Within r²SCAN, In_Al in Hf3AlN (Cmcm, orthorhombic) (substitution level 1/6) is found to have a density of states within about 0.4 eV of the Fermi energy of 0.459 states/eV per atom.
Al_Ga (site 3 of 3) in Sr2Ga3 (C2/c, monoclinic) (substitution level 1/18) was studied in GGA-PBEsol, where its density of states within about 0.4 eV of the Fermi energy equals 0.619 states/eV per atom.